Simulation summary

* Cd1 Ge1 O4 Zn1 in Cm, neutral Cd vacancy defect (5-fold site), 28-atom cell: DD-PBE0 net spin magnetisation per cell 2 μB, highest spin moment of any atom 0.553 μB
* Sn2GeSi11 in Cm, In substituting for Sn (site 1 of 2), 1 in 6: r2SCAN+rVV10 (remark: doubtful) net spin magnetisation per cell 0.336 μB, highest spin moment of any atom 0.032 μB
* B1 Mg3 N3 in P4/mmm, Pb atom occupying a B lattice site, 1 in 8: SOGGA (remark: doubtful) net spin magnetisation per cell 0.001 μB, highest spin moment of any atom 0.000 μB
* Cd1 Mg3 O4 in Pmn21, Na atom occupying a Mg lattice site (site 2 of 2), 1 in 12: r2SCAN-L net spin magnetisation per cell 1 μB, highest spin moment of any atom 0.137 μB
* titanite-type CaGe2O5 in C2/c, Na substituting for Ca, 1 in 4: r²SCAN net spin magnetisation per cell 1 μB, highest spin moment of any atom 0.713 μB
* zircon-type LaVO4, H atom occupying an O lattice site, 12.5% H: rSCAN net spin magnetisation per cell 1 μB, highest spin moment of any atom 0.680 μB
* Mg1 Ni1 O7 P2 in C2, S atom occupying an O lattice site (site 1 of 4), 1 in 21: r²SCAN net spin magnetisation per cell 6 μB, highest spin moment of any atom 1.739 μB
* Sr3MnN3 in Cmcm, Zn substituting for Mn, 1 in 4: r2SCAN+rVV10 net spin magnetisation per cell 2.941 μB, highest spin moment of any atom 1.648 μB
* Sc2 Sr1 Te4 in P21/m, Cl atom occupying a Te lattice site (next to 3 Sc), 1 in 16: SOGGA (remark: doubtful) net spin magnetisation per cell 0.092 μB, highest spin moment of any atom 0.020 μB
* Ti2NbMoSe8 in Cm, neutral Se vacancy (site 7 of 8), 24-atom cell: r²SCAN net spin magnetisation per cell 0.006 μB
* Al2 Si1 Te1 in I-42d, Ge atom occupying an Al lattice site, 1 in 16: TASK (remark: doubtful) net spin magnetisation per cell 0.326 μB, highest spin moment of any atom 0.074 μB
* Cd4 Mg1 Se5 in I-4, Sb atom occupying a Se lattice site (next to 4 Cd), 1 in 15: r²SCAN net spin magnetisation per cell 1 μB, highest spin moment of any atom 0.317 μB
* Ba6Ni2SiO7 in P1, middle pair: PBEsol net spin magnetisation per cell 6 μB, highest spin moment of any atom 1.234 μB
* Co3 Si1 U2 in P63/mmc, Ni atom occupying a Co lattice site, 16.7% Ni: BEEF-vdW (remark: doubtful) net spin magnetisation per cell 4.692 μB, highest spin moment of any atom 1.392 μB
* Rb2LiInF6 in Fm-3m, neutral In vacancy, 40-atom cell: WC net spin magnetisation per cell 3 μB, highest spin moment of any atom 0.273 μB
* Br1 Cl2 I1 Nb1 in Immm, neutral I vacancy defect, 30-atom cell: r2SCAN+rVV10 net spin magnetisation per cell 1 μB, highest spin moment of any atom 0.162 μB